Simulation summary

* surface reaction HCOOH_ads → CHOH_ads + O_ads on Ir(111) with 7.8 × 10¹⁴ cm⁻² of preadsorbed CO, 1.03 nm² of surface per periodic cell: harmonic transition-state theory on r2SCAN+rVV10//rev-vdW-DF2 (remark: the same calculation in rev-vdW-DF2 missed its lab check on clean surfaces' barriers; the barrier may be too high, as the path starts above the reactants' lowest state; the layer rearranges into a higher form than its reference, and a lower one may exist) decadic logarithm of the forward rate coefficient in s⁻¹ at 200 °C -3.9, decadic logarithm of the forward rate coefficient in s⁻¹ at 300 °C -1.1, decadic logarithm of the forward rate coefficient in s⁻¹ at 400 °C 0.9, common logarithm of the reaction probability per surface collision from the gas phase at 300 °C, layer blocking not included -11.6
* amorphous GeSe2, reaction Se-Se + CH3OH → Se-OCH3 + H-Se of one molecule with one Se-Se bond, at one 2.38 Å bond picked for a low transition state, with the attacked Se bonded to 1 Ge and 1 Se, and the leaving Se to 1 Ge and 1 Se at an angle of 96° to the bond, at the transition state: r2SCAN+rVV10 (remark: a learned potential made the glass; a higher saddle may lie on the way) imaginary frequency ν‡ with the rest of the glass network frozen 143 cm^-1, internuclear distance r(Se–Se), attacked atom to leaving atom 3.91 Å, Se···O separation of the attacked centre and the guest molecule's O 1.93 Å, separation of the migrating hydrogen from the molecule-derived oxygen 1.26 Å, distance between the leaving Se and the transferred H 1.67 Å
* Si0.5Ge0.5(100)-(2×1), with one F on each dimer atom, etch step (*Si)SiF3 + *Ge-F → *Si-*Ge + SiF4(g), where the two that stay were already bonded before the step (SiF4 leaving, with a neighbour's F; once the site has reacted with 2 F2), at the Si that starts bonded to F at 1.56, F at 1.58, F at 1.60 and Si at 2.33 Å, whose 2.33 Å bond breaks, 1.22 nm² cell: r2SCAN+rVV10 (remark: this method missed its lab check on barriers; one random arrangement of the alloy) reaction barrier height 0.98 eV
* diffusion of the pair of substitutional F and a vacancy on N sites along the Σ3 (111)[1-10] symmetric tilt grain boundary in rock-salt TiN: DFT-r2SCAN (remark: not checked against measurements) barrier height for diffusive migration along [1-10] 2.87 eV, barrier height for diffusive migration along [11-2] 2.87 eV, lowest-direction migration energy relative to bulk -0.06 eV, migration barrier in the easiest direction minus the bulk's, plus the segregation energy -0.44 eV
* OH-terminated bixbyite In2O3(111) with a bridging OH density of 3.4 nm⁻², S atom (in SH; bonded to H, and to 2 In of the surface) of the adsorbed product of the step OH* + H2S → SH* + H2O, adsorbed at an areal density of 0.56/nm²: PBEsol ΔSCF on r2SCAN+rVV10 geometries (remark: its lab check passed, but had no case like this; the product may have lower forms) S 2p3/2 binding energy (referenced to the vacuum level of the adsorbate-free surface, calibrated to one measured line) 166.52 eV
* InGaZnO4 (amorphous, low density, 4.75 g/cm³), O atom (neighbours Zn at 1.85 Å (which has 3 O), Zn at 1.93 Å (4 O), In at 2.04 Å (4 O); 2.91 Å from the defect) at an O vacancy (charge 0; the missing O was bonded to 1 In and 1 Ga; nearest metals In at 1.6 Å, Ga at 1.6 Å, In at 3.2 Å, Zn at 3.6 Å and Ga at 3.8 Å): r2SCAN with a full core hole (remark: such values missed their lab check; a learned potential made the glass) shift in the O K-edge absorption threshold with respect to the same atom without the defect 0.03 eV, O K-edge absorption centroid shift relative to the same atom without the defect -0.13 eV
* ZnSnO3 glass, reaction Zn-O + H2O → Zn-OH + H-O of one molecule with one Zn-O bond, at one 1.98 Å bond picked for a low product, with the attacked Zn bonded to 5 O, and the leaving O to 2 Zn and 2 Sn at angles of 94°, 102° and 108° to the bond, with the molecule beside it, before it reacts: r2SCAN+rVV10 (remark: a learned potential made the glass) Bader atomic charge Q of the attacked zinc centre 1.31 e, net atomic charge of the leaving O from Bader analysis -1.26 e, Bader charge of the molecule-derived O -1.34 e, partial charge (Bader) on the transferred H 0.67 e
* Al interstitial in a-GeS2, most stable site in each amorphous cell, cell-averaged: HSE06 on r2SCAN geometries (remark: not checked against measurements; a learned potential made the glass; the guest binds to a flaw of the glass in some cells; a charge between them is left out, as it didn't stay on the guest; inside a band) E(3+/+) - E_VBM -0.34 eV
* m-HfO2, Zr replacing Hf neighboring Ti replacing Hf, charge +1, spin 1/2, about C1 symmetry, nucleus: Zr with 7 O at 2.03 to 2.24 Å, part of the defect, 2.24 Å from the atom with the most spin: r2SCAN on HSE06 geometries spin density integrated over the atom's Voronoi cell -0.013 electrons
* LaF3(0001), ligand transfer F* + BCl3 → Cl* + BFCl2, which hands Cl to a top La atom (originally bonded to 9 F; already with 2 Cl in place of as many F), 1.33 nm² cell: r2SCAN+rVV10 (remark: not checked against measurements) energy of the deepest well located, relative to the separated reactants -1.95 eV
* In-Ga-Zn oxide (amorphous, 2:1:3 metal atomic ratio), O atom (bonded to 2 In, 1 Ga and 1 Zn at 1.95 to 2.49 Å), pristine structure from quench run 3: r2SCAN with semicore states (remark: such values missed their lab check; a learned potential made the glass; the sign means little, as η is near 1) ¹⁷O quadrupolar coupling constant C_Q 2.96 MHz
* surface reaction MoO2Cl2_ads → MoOCl2_ads + O_ads on Mo(110) with 7.1 × 10¹⁴ cm⁻² of preadsorbed CO, 1.12 nm² of surface per periodic cell: optB88-vdW//rev-vdW-DF2 (remark: the same calculation in rev-vdW-DF2 missed its lab check on clean surfaces' barriers) ETS − E(gas-phase reactant) -3.53 eV, coverage-induced shift of the transition-state energy from its clean-surface value, both relative to the gas phase 1.18 eV
* bare Cu2O(111) surface, surface Cu atom (bonded to O, and to O of the adsorbate; 0.6 Å below the adsorbate-free surface's top heavy atom) beside intact adsorbed acetic acid, adsorbed at an areal density of 0.81/nm²: HSE06 ΔSCF on r2SCAN+rVV10 geometries (remark: its lab check passed, but had no case like this; another termination may be more stable; the surface is metastable, as it has a lower form; includes a rearrangement of the slab; less sure for a transition metal in a compound) Cu 2p3/2 relative binding energy (substrate line set to zero) 0.29 eV
* hydroxylated α-Al2O3(0001) surface with 15.3 bridging OH groups per nm², Hf atom (in Cl2Hf; bonded to 2 Cl, and to 3 O of the surface) of the adsorbed product of the step O-H* + O-HfCl3* → (O)2HfCl2* + HCl (earlier: HfCl4 binds at O-H and loses Cl as HCl), adsorbed at an areal density of 0.73/nm²: PBEsol ΔSCF on r2SCAN+rVV10 geometries (remark: its lab check passed, but had no case like this; its calibration, in a metal, may not carry over; the product may have lower forms; less sure for a transition metal in a compound) Hf 4f7/2 binding energy (referenced to the vacuum level of the adsorbate-free surface, calibrated to one measured line) 20.32 eV
* vacancy left by removing one Si atom from the Si-terminated (10-11) surface of C40 NbSi2, outermost atoms shifted to the lowest-energy configuration found without enlarging the as-cut cell: DFT-PBEsol (remark: the same calculation in r2SCAN missed its lab check on pure metals' adatoms; a lower path may exist; this form of the face wouldn't be stable in equilibrium) hopping barrier across [010] measured from the deepest metastable state on the hop path 1.18 eV, height of the saddle point above the unreconstructed defect for motion across [010] 1.18 eV
* gas-phase ion-pair formation e⁻ + Co(vtms)(CO)(NO) → Co(vtms)(NO)⁻ + CO⁺ + e⁻, vtms: vinyltrimethylsilane: ωB97M-V//ωB97X-D3(BJ) (remark: not checked against measurements; spin-contaminated) thermodynamic energy threshold E_thr at 0 K 14.50 eV
* bare β-Si3N4(0001), C atom (in C5MoO5; bonded to O and Mo, and to N of the surface; C-O 1.27 Å, C-Mo 2.06 Å, C-surface N 1.44 Å) of reacted Mo(CO)6 (split into C5MoO5 (on N and Si) and CO (on N and Si)), coverage 0.67 per nm²: r2SCAN ΔSCF on r2SCAN+rVV10 geometries (remark: not checked against measurements; the surface is metastable, as it has a lower form; other products may be lower; less sure, as electrons probably drifted into a level that the hole pulls down) C 1s XPS binding-energy shift w.r.t. C bonded to O and Mo in gas-phase hexacarbonylmolybdenum(0) -0.73 eV, final-state (screening) part of the C 1s shift (relative to C bonded to O and Mo in gaseous hexacarbonylmolybdenum) -1.98 eV
* In-Ga-Zn oxide (amorphous, 2:3:1 metal atomic ratio), In atom (with a share of the trapped electrons; neighbours O at 2.14, 2.19 and 2.23 Å; nearest metal Ga at 2.99 Å; 1.63 Å from the defect) at an O vacancy (charge 0; the missing O was bonded to 1 In and 2 Ga; nearest metals In at 1.6 Å, Ga at 1.8 Å, Ga at 2.1 Å, In at 2.9 Å and In at 3.6 Å): HSE06 ΔSCF on r2SCAN geometries (remark: not checked against measurements; a learned potential made the glass) In 3d core-level binding energy shift relative to the In average in the defect-free film -0.88 eV
* GaN, Rh interstitial, charge +1, spin 1, about C3v symmetry, nucleus: Rh with 6 N at 2.22 to 2.43 Å and 6 Ga at 2.29 to 2.61 Å, part of the defect and with the most spin: r2SCAN on HSE06 geometries (remark: transition-metal guests' couplings missed their lab check; the orbital term is left out, and may be large) ¹⁰³Rh isotropic hyperfine parameter a 65.5 MHz, anisotropic ¹⁰³Rh hyperfine constant b (A∥ = a + 2b) 2.12 MHz
* reaction Ru(cymene)(chd)* → Ru(cyclo[C(C(CH3)2)CHCHC(CH3)CHCH])(chd)* + H* on Ru(0001) precovered with 7.5 O per nm², 1.59 nm² cell, chd: 1,3-cyclohexadiene, cymene: p-cymene: harmonic transition-state theory on RPBE//rev-vdW-DF2 (remark: includes a transfer of charge that depends on the cell, and is probably overstated; may be too fast, as any rise to the separated fragments isn't counted) decadic logarithm of the forward rate coefficient in s⁻¹ at 200 °C 0.3, decadic logarithm of the forward rate coefficient in s⁻¹ at 300 °C 2.5, decadic logarithm of the forward rate coefficient in s⁻¹ at 400 °C 4.0
* cubic AlMo3 (space group Pm-3n), Be replacing Mo, chemical potentials bounded by the elemental phases or spontaneous vacancy formation, competing compounds not considered: DFT-r2SCAN (remark: not checked against measurements) defect formation energy of dissolved Be, Mo-rich chemical potentials, bulk Be reference 1.73 eV, defect formation energy of dissolved Be, Al-rich chemical potentials, bulk Be reference 1.39 eV
* clean Cu(111), surface Cu atom (bonded to 9 Cu, and to 2 C of the adsorbate; 0.2 Å above the adsorbate-free surface's top heavy atom) beside intact adsorbed (1,3-cyclohexadiene)(methylcyclopentadienyl)iridium, adsorbed at an areal density of 0.67/nm²: r2SCAN on r2SCAN+rVV10 geometries (remark: partly dissociated, with a bond stretched by over 18%) net Bader charge of the copper atom in the ground state 0.13 e, Bader atomic charge q(Cu) in the core-hole final state, hole charge counted 0.62 e
* clean m-ZrO2(-111), S atom (bonded to 2 H, and to Zr of the surface; donating an H bond to O) of intact adsorbed H2S, adsorbed at an areal density of 0.75/nm²: HSE06 ΔSCF on r2SCAN+rVV10 geometries (remark: not checked against measurements; at best metastable, as a reacted form is lower) S 2p3/2 binding energy shift relative to S bonded to 2 H in gas-phase H2S -1.37 eV
* cubic Al3InP4 (space group P-43m), Gd replacing Al, atomically ordered alloy: DFT-HSE06 sole stable charge state 0.00 e
* a-In-Ga-O (cation ratio In:Ga = 1:2), Ga atom (bonded to 5 O at 1.90 to 2.18 Å) (the higher in coupling of 2 such), pristine structure from quench run 4: LAK on r2SCAN geometries (remark: such values missed their lab check; a learned potential made the glass) gallium-71 quadrupolar coupling C_Q -11.0 MHz
* polar orthorhombic (Pca21) ZrO2 with Ba on 6.25% of the cation sites and compensating vacancies on 3.12% of the O sites, clamped to the polar phase's (001) plane at +2% biaxial strain, in its own lowest orientation, one quasi-random Zr30Ba2O62 cell: r2SCAN+rVV10 average Bader charge of Ba 1.54 e, average Bader charge of Zr 2.68 e, average Bader charge of O -1.34 e
* reaction SiH3CH3* → SiH2CH3* + H* on Si-terminated PtSi(011) (axes b < a < c) precovered with 4.4 PF3 per nm², 1.58 nm² of surface per periodic cell: harmonic transition-state theory on rev-vdW-DF2 (remark: this method missed its lab check on clean surfaces' barriers; the layer has a lower arrangement that the search missed; counts from the reactant's rearranged layer; the search may have missed a lower arrangement of the layer; any barrier to entering the layer is left out) common logarithm of the reaction probability per surface collision from the gas phase at 300 °C, layer blocking not included -6.4
* amorphous In-Ga-Zn oxide (In:Ga:Zn = 1:3:2), O atom (bonded to 2 Ga and 1 Zn; 2.91 Å from the defect) at an O vacancy holding two H (charge 0; as two H on metals; the missing O was bonded to 1 Ga and 3 Zn; nearest metals Zn at 1.7 Å, Zn at 2.0 Å, Ga at 2.3 Å, Zn at 2.9 Å and Ga at 3.2 Å): DFT-r2SCAN (remark: not checked against measurements; a learned potential made the glass; with the core hole its sign may differ) initial-state chemical shift of the O 1s binding energy from its mean in the defect-free film 0.32 eV, initial-state O 1s core-level shift (CLS) from the same atom's binding energy in the pristine structure 0.10 eV
* rock-salt Al0.75Sc0.25N co-doped with 4.17 at.% Zn and 4.17 at.% Si (cation basis), zero stress, one Al32Sc12Si2Zn2N48 special quasirandom structure (SQS): HSE06 on r2SCAN+rVV10 geometries (remark: not checked against measurements) valence band offset relative to the wurtzite phase (anion-aligned) 0.86 eV, E_CBM − E_CBM(wurtzite), aligned at the anions -0.48 eV
* WBr5* → WBr4* + Br* on Si-terminated tetragonal WSi2(112) with 5.6 Br/nm² preadsorbed, 1.24 nm² of surface per periodic cell: optB88-vdW//rev-vdW-DF2 (remark: the same calculation in rev-vdW-DF2 missed its lab check on clean surfaces' barriers; the layer has a lower arrangement that the search missed; the surface itself rearranges; the layer rearranges into a lower form than its reference; it binds differently on the clean surface) coverage-induced shift of the transition-state energy from its clean-surface value, both relative to the gas phase 4.17 eV
* H3PO4 attack on a TaO(OH)2-OTaO(OH)2 cluster representing Ta2O5 with Ta–O bond rupture in aqueous medium, 3 additional explicit water molecules, 1 M etchant, pathway in which the metal first binds the incoming group: ωB97M-V/SMD//B3LYP-D4 (remark: this method missed its lab check; the metal has fewer neighbors than in many solids, so may react far more easily than its film; the metal may hold too few waters; ωB97M-V's barriers on metals are below measured ones; forms with a further bridge, which can be much lower, were left out) largest free energy barrier at 25 °C measured from the reactants or any preceding minimum 60.5 kJ mol⁻¹, base-10 logarithm of the per-bond Eyring rate in s⁻¹ at 25 °C and an etchant concentration of 1 mol L⁻¹ 2.2
* HfO2/SiO2 on Si(001), O atom (bonded to 2 Si at 1.62 to 1.63 Å with an angle of 139°; 2.9 Å from the defect's centre; 0.7 Å into the amorphous SiO2 from the Si/SiO2 interface at the channel's upper face) at a Si dangling bond (backed by two Si and one O) with added SH (charge 0; at the Si/SiO2 interface at the channel's upper face) in a stack: HSE06 ΔSCF (remark: atoms' shifts narrowly missed their lab check; one small model of the interface) O 1s core-level shift relative to the mean binding energy inside the defect-free amorphous SiO2 on the channel's upper face -0.58 eV